- tetragonal BaCo4La2O10Sr [I4/mmm, #139]: BEEF-vdW density of states within about 0.4 eV of the Fermi level 0.799 states/eV per atom, spin polarisation near the Fermi level -61.77 %, largest spin moment on one atom 2.136 μB
- rhombohedral B2O6PtSr [R-3, #148], B-site Ge, 1/8 substitution: LMBJ net spin moment of the cell 1 μB, largest spin moment on one atom 0.705 μB
- CoAuSn2 [P-3m1], Fe substituting for Co, 1 in 9: DFT (r2SCAN) (remark: doubtful) net spin moment of the cell 1.764 μB
- tetragonal CeGe2Rh2 (100) [I4/mmm, #139], 6.2 Å thick layer: LDA+SOC magnetic moment 0.14 μB per atom
- GeAs2Te4 [R-3m], Sc substituting for Te (3-fold site), 1 in 16: PET-OMat-S (machine-learned potential) (remark: doubtful: it includes the strain energy of another functional's geometry) substitution energy -1.15 eV
- monoclinic CNb6P2 [C2/m, #12]: DFT (PBEsol) bulk modulus 225 GPa
- cubic In2NY6 [Fm-3m, #225], In-site Tl, 1/8 substitution: DFT (r2SCAN) lattice constant a 9.714 Å, mean distance from the doped site to its 12 nearest neighbours 3.442 Å, change in volume per atom -0.033 %
- Sn3Ge5 [Fmm2], Si substituting for Ge (site 2 of 3), 1 in 20: hybrid DFT (HSE06) density of states within about 0.4 eV of the Fermi level 0.037 states/eV per atom